Simulation summary

| Formula | Case | Functional | Remark | Result |
|---|---|---|---|---|
| amorphous SiO2 with 4.1 OH/nm² | reaction O-H* + Ru(EtCp)(NC4H4) → O-Ru(EtCp)* + pyrrole (Ru(EtCp)(NC4H4) = (ethylcyclopentadienyl)(pyrrolyl)ruthenium) at a full inhibitor layer of acetic acid (bound by AcOH + OH* → C2H3O2* + H2O; 3.4 per nm²), less one molecule per cell,, 1.45 nm² surface unit cell, gas-phase pressure of 10 Pa | transition-state theory on HSE06-D3(BJ)//r2SCAN+rVV10 | not checked against measurements; one patch of a glass that a learned potential made; the slab has a lower form; with estimated vibrations | log10 of the net turnover frequency in s⁻¹ at 150 °C, neglecting competing reactions -8.3; log10 of the net turnover frequency in s⁻¹ at 250 °C, neglecting competing reactions -7.1; log10 of the net turnover frequency in s⁻¹ at 350 °C, neglecting competing reactions -6.3 |
| amorphous HfO2 with 6.7 OH/nm² | reaction C2H5S* + H* → EtSH at a full inhibitor layer of ethanethiol (bound by EtSH + OH* → C2H5S* + H2O; 3.3 per nm²), 1.19 nm² of surface per supercell | transition-state theory on rev-vdW-DF2//r2SCAN+rVV10 | r2SCAN+rVV10 missed its lab check on layers' densities and losses; one patch of a glass that a learned potential made; the reference surface relaxed to a lower form | log10 of the net turnover frequency in s⁻¹ at 150 °C, neglecting competing reactions -5.5; log10 of the net turnover frequency in s⁻¹ at 250 °C, neglecting competing reactions -1.0; log10 of the net turnover frequency in s⁻¹ at 350 °C, neglecting competing reactions 1.9; log10 of the net turnover frequency in s⁻¹ at 450 °C, neglecting competing reactions 4.1 |
| non-crystalline Si3N4 with 4.3 surface NH2 and 4.3 surface NH per square nanometer | reaction [C2H2N3]* + Mo(CO)6 → [C2H2N3]Mo(CO)5* + CO at a full inhibitor layer of 1,2,4-triazole (bound by triazole + NH2* → C2H2N3* + NH3; 3.4 per nm²), 1.16 nm² surface unit cell, gas-phase pressure of 10 Pa | transition-state theory on rev-vdW-DF2//r2SCAN+rVV10 | not checked against measurements; its edge-sharing tetrahedra may be unusually reactive; one patch of a glass that a learned potential made; the slab has a lower form; with estimated vibrations | log10 of the net turnover frequency in s⁻¹ at 150 °C, neglecting competing reactions -9.4; log10 of the net turnover frequency in s⁻¹ at 250 °C, neglecting competing reactions -7.6; log10 of the net turnover frequency in s⁻¹ at 350 °C, neglecting competing reactions -6.2 |
| clean (110) facet of W | reaction WCl5 → WCl4* + Cl* at a full inhibitor layer of acetylacetone (enol) (bound by Hacac → C5H7O2* + ½ H2; 2.7 per nm²), less one molecule per cell,, 1.48 nm² surface unit cell, gas-phase pressure of 10 Pa | transition-state theory on rev-vdW-DF2//r2SCAN+rVV10 | not checked against measurements; the product can fall back, so it assumes a further step that takes 1 s; with estimated vibrations | log10 of the net turnover frequency in s⁻¹ at 250 °C, neglecting competing reactions -2.4; log10 of the net turnover frequency in s⁻¹ at 400 °C, neglecting competing reactions -1.8; log10 of the net turnover frequency in s⁻¹ at 550 °C, neglecting competing reactions -1.5 |
| amorphous Al2O3 with 7.2 OH/nm² | reaction C6H6O3P* + H* → PhPO3H2 at a full inhibitor layer of phenylphosphonic acid (bound by PhPO3H2 + OH* → PC6H6O3* + H2O; 3.6 per nm²), 1.11 nm² of surface per supercell | transition-state theory on ωB97M-V//r2SCAN+rVV10 | r2SCAN+rVV10 missed its lab check on layers' densities and losses; one patch of a glass that a learned potential made; other bonds change too; the loss may only thin the layer; the saddle may be that of another motion; the slab has a lower form; with estimated vibrations | log10 of the net turnover frequency in s⁻¹ at 150 °C, neglecting competing reactions -32.3; log10 of the net turnover frequency in s⁻¹ at 250 °C, neglecting competing reactions -22.6; log10 of the net turnover frequency in s⁻¹ at 350 °C, neglecting competing reactions -16.1; log10 of the net turnover frequency in s⁻¹ at 450 °C, neglecting competing reactions -11.4 |
| clean (0001) facet of Ru | reaction Ru(EtCp)2 → C14H17Ru* + H* (by C-H scission; Ru(EtCp)2 = bis(ethylcyclopentadienyl)ruthenium) at a full inhibitor layer of diethyl sulfide (bound by Et2S → C2H5S* + C2H5*; 2.5 per nm²), less one molecule per cell,, 1.57 nm² surface unit cell, gas-phase pressure of 10 Pa | transition-state theory on rev-vdW-DF2//r2SCAN+rVV10 | not checked against measurements; an unconfirmed saddle; assumes that the H is carried off; the inhibitors move aside, over an unknown barrier; with estimated vibrations | log10 of the net turnover frequency in s⁻¹ at 150 °C, neglecting competing reactions 2.7; log10 of the net turnover frequency in s⁻¹ at 250 °C, neglecting competing reactions 1.9; log10 of the net turnover frequency in s⁻¹ at 350 °C, neglecting competing reactions 1.4 |